DFT results

2H-MoS2 (P63/mmc, no. 194), (F_S + H_i) complex, 2H polytype, at the measured lattice, charge 0, atom: Mo with 1 H at 1.64 Å and 5 S at 2.38 to 2.39 Å, 1.6 Å from the defect by HSE06 ΔSCF on r2SCAN geometries (remark: such values missed their lab check, which had only other elements) → Mo 3d core-level shift (CLS) referenced to the ideal bulk crystal -0.52 eV
amorphous In-Ga-Zn oxide (In:Ga:Zn = 1:1:2), O atom (bonded to 2 In and 2 Zn; to 2 In and 1 Zn without the defect; 3.27 Å from the defect) at an O vacancy (charge +2; the missing O was bonded to 1 In, 1 Ga and 2 Zn; nearest metals Zn at 2.4 Å, In at 2.4 Å, Zn at 2.6 Å, Ga at 2.8 Å and Ga at 3.6 Å) by LAK on r2SCAN geometries (remark: such values missed their lab check; a learned potential made the glass; includes a lasting rearrangement of the glass) → electric quadrupole coupling constant C_Q of the O-17 nucleus 3.52 MHz